DFT results

triclinic F5SVZn (#2)
functional: HSE06 hybrid DFT
computed band gap E_g: 1.8 eV

rhombohedral ordered ZnTe0.2Se0.8 (#160)
functional: r2SCAN meta-GGA
bulk modulus divided by modulus of rigidity: 2.12
longitudinal sound velocity v_L: 4.31 km s⁻¹
sound velocity v_T (shear mode): 2.32 km s⁻¹
Debye sound velocity v_D: 2.59 km s⁻¹
θ_D: 268 K
κ_L,min: 0.60 W/m·K